## clean GaP(110) slab, reaction Te (adatom) + P (top layer) → Te (top layer) + P (adatom) (incorporation of an adatom), 1.25 nm² cell
rev-vdW-DF2//r²SCAN+rVV10 results
remark: not checked against measurements
incorporation reaction energy, < 0 if favourable: 0.22 eV

## clean AlAs(110) slab, reaction Be (adatom) + Al (top layer) → Be (top layer) + Al (adatom) (incorporation of an adatom), 1.36 nm² cell
HSE06-D3(BJ)//r²SCAN+rVV10 results
remark: not checked against measurements
incorporation reaction energy, < 0 if favourable: -0.95 eV

## clean AlAs(110), reaction Te (adatom) + As (top layer) → Te (top layer) + As (adatom) (incorporation of an adatom), 1.36 nm² cell
HSE06-D3(BJ)//r²SCAN+rVV10 results
remark: not checked against measurements
incorporation reaction energy, < 0 if favourable: 0.00 eV